DFT results

* hydroxylated m-HfO2(-111) (2.3 terminal OH/nm², 2.3 bridging OH/nm²), reaction O-H* + Ru(dmbd)(CO)3 → O-Ru(CO)3(dmbd·H)* (Ru(dmbd)(CO)3 = tricarbonyl(2,3-dimethylbutadiene)ruthenium), in-plane cell area 1.31 nm², pressure of the gas 10 Pa: transition-state theory on HSE06-D3(BJ)//r²SCAN+rVV10 (remark: r2SCAN+rVV10 missed its lab check on sticking probabilities; a lower path may exist; with estimated vibrations) log10 of the rate constant from the adsorbed state in s⁻¹ at 250 °C -5.7
* bare Cu(111), reaction C4H3S* + H2 → thiophene + H* at a full inhibitor layer of thiophene (bound by thiophene → C4H3S* + ½ H2; 4.7 per nm²), 1.48 nm² cell: r²SCAN+rVV10 zero-point energy difference between the transition state and the separated reactants 0.04 eV
* bare (100) face of TiN, MoCl5 adsorbed on a full inhibitor layer of 1,2-ethanedithiol (bound by ethanedithiol → C2H5S2* + ½ H2; 3.4 per nm²), in-plane cell area 1.78 nm², pressure of the gas 10 Pa: transition-state theory on optB88-vdW//r²SCAN+rVV10 (remark: not checked against measurements; it binds more strongly between the inhibitors; its electronic state is in doubt; the adsorbed precursor is ionized, so this holds only at about one per cell; the reference layer relaxed to a lower form; with estimated vibrations) log10(equilibrium coverage) of the molecularly adsorbed species at 400 °C, as a fraction of sites and with reactions neglected -0.9
* methylated a-SiO2 representing SiOCH, with surface densities of 2.8 nm⁻² for Si-CH3 and 1.4 nm⁻² for OH, reaction AlH3(NMe3) → AlH3* + NMe3 (AlH3(NMe3) = trihydrido(trimethylamine)aluminium) at a full inhibitor layer of (dimethylamino)trimethylsilane (bound by SiMe3(NMe2) + H* → SiC3H9* + C2H7N; 0.7 per nm²), A = 1.45 nm² per cell: r²SCAN+rVV10 (remark: not checked against measurements; one patch of a glass that a learned potential made; the slab may have a lower form) adsorbed-product state energy with respect to the isolated reactants 0.27 eV, ΔEr for non-interacting reactants going to non-interacting products 0.63 eV
* clean (0001) facet of Ru, tetrakis(dimethylamido)hafnium adsorbed on a full inhibitor layer of benzenethiol (bound by PhSH → C6H5S* + ½ H2; 1.9 per nm²), A = 1.57 nm² per cell: r²SCAN+rVV10 closest Hf···S contact, Hf of the molecule to S of an inhibitor 3.56 Å, height of the precursor's Hf relative to the undisturbed layer's topmost non-H atom 3.4 Å, net Bader charge on the adsorbed molecule 0.00 e
* clean (110) facet of W, reaction C6H13F3NSi* → C3H4F3* + C3H9NSi* at a full inhibitor layer of (dimethylamino)dimethyl(3,3,3-trifluoropropyl)silane (bound by SiMe2(C2H4CF3)(NMe2) → SiC6H13NF3* + CH3*; 1.3 per nm²), A = 1.48 nm² per cell: RPBE//r²SCAN+rVV10 (remark: r2SCAN+rVV10 missed its lab check on layers' densities and losses) activation barrier 0.76 eV